Calculated properties

crystal & space group & system & method & remark & result \\
\hline
monoclinic TiW & P21/m, no. 11 & +1.5% biaxial strain in the (001) plane & EAM (force field) & - & lowest optical phonon at the zone centre (negative if imaginary) 92.52 cm⁻¹ \\
cubic Ca3PI3 & Pm-3m, no. 221 & - & DFT (PBE) & - & lowest optical phonon at the zone centre (negative if imaginary) 27.11 cm⁻¹; mean electronic relative permittivity 5.806; long-wavelength refractive index (mean over directions) 2.409; birefringence (extraordinary less ordinary index) 0.000 \\
monoclinic ordered AlP0.5As0.5 & Pm, no. 6 & - & DFT (PBE) & - & lowest optical phonon at the zone centre (negative if imaginary) 72.43 cm⁻¹; mean electronic relative permittivity 8.796; long-wavelength refractive index (mean over directions) 2.966 \\
CoAl7 & Pmmm & - & MACE-MPA-0 (machine-learned potential) & - & lowest optical phonon at the zone centre (negative if imaginary) 69.96 cm⁻¹ \\
1T-HfS2 & P-3m1 & -2% biaxial strain in the (0001) plane & PET-MAD-S 1.6+D3(BJ) (machine-learned potential) & - & lowest optical phonon at the zone centre (negative if imaginary) 171.1 cm⁻¹ \\
zinc-blende InP & F-43m, no. 216 & -2% uniaxial strain along [111] & PBE+D3(BJ) & - & lowest optical phonon at the zone centre (negative if imaginary) 302.0 cm⁻¹ \\
orthorhombic RbYOTe & Pmm2, no. 25 & -0.75% biaxial strain in the (001) plane & DFT (PBE) & - & lowest optical phonon at the zone centre (negative if imaginary) 48.81 cm⁻¹ \\
monoclinic HfWSi4 & C2/m, no. 12 & - & PET-MAD-S 1.6 (machine-learned potential) & - & lowest optical phonon at the zone centre (negative if imaginary) 143.5 cm⁻¹ \\
Cd4SSe2Te & P3m1 & +1% biaxial strain in the (0001) plane & Stillinger-Weber (force field) & - & lowest optical phonon at the zone centre (negative if imaginary) 46.10 cm⁻¹ \\
hexagonal ordered W0.25Mo0.75S1.5Se0.5 & P-6m2, no. 187 & - & GFN1-xTB (tight binding) & doubtful: it relaxed to a cell whose proportions differ from the given one's by over 8% & lowest optical phonon at the zone centre (negative if imaginary) 14.54 cm⁻¹ \\
trigonal RuRhCo2 & P3m1, no. 156 & - & SevenNet-l3i5 (machine-learned potential) & - & lowest optical phonon at the zone centre (negative if imaginary) 84.33 cm⁻¹ \\
rhombohedral ordered In0.4Ga0.4Al0.2P & R3m, no. 160 & - & MACE-MPA-0 (machine-learned potential) & - & lowest optical phonon at the zone centre (negative if imaginary) 45.55 cm⁻¹ \\